Hg6Al(BF4)As2Te2F4 (space group P3m1) by r2SCAN+rVV10 -> density 6.94 g cm⁻³, formation energy ΔEcp relative to the most competing phases 41 meV/atom, E_coh 3.36 eV/atom
hafnium tantalum oxide HfTa2O7 (space group Pnna, no. 52) by DFT (r2SCAN) -> density 8.87 g cm⁻³, formation energy ΔEcp relative to the most competing phases 33 meV/atom, E_coh 7.49 eV/atom
Na12Nb4O15(O2) (space group P1, no. 1) by hybrid DFT (HSE06) -> mean atomic volume 12 Å^3/atom
gallium aluminum oxide GaAl5O9 (space group P-3, no. 147) by DFT (r2SCAN) -> mean atomic volume 9 Å^3/atom
Cr3C6Te4 (space group P-3m1, no. 164) by DFT (r2SCAN) -> rigidity modulus 30 GPa, elastic modulus 75 GPa
La2Si2O7 (space group P21/m), (012) surface by DFT (r2SCAN) -> E_surf 1.0 J m⁻²
Tl12Ru12O41 (space group Imm2), neutral O vacancy, O-rich by DFT (r2SCAN) -> formation energy 0.5 eV
InGa5O3N4 (space group P63/mmc, no. 194) by hybrid DFT (HSE06) -> formation energy per atom -1.0 eV/atom